First-principles data

MgPb₃I₈ (magnesium lead iodide) (space group #10), neutral Pb-site vacancy (VPb) (site 2 of 2), supercell size: 24 atoms, reference: pure elements by PBE+rVV10L (remark: doubtful: it includes the strain energy of another functional's geometry) => energy of formation 3.29 eV